First-principles data

SCAN gives a neutral Ir-on-Li antisite (IrLi) in LiIrGa$_{2}$ (space group I4/mmm) ((001) biaxial strain ε = +1.5%, 32-atom cell, relative to the pure elements) (remark: doubtful: it includes the strain energy of another functional's geometry) an E$_{form}$ of 0.94 eV.

DFT-PBEsol predicts that the (001) surface of Ti2WGe6 (space group C222) (6.7 Å film) has a work function Φ of 4.08 eV.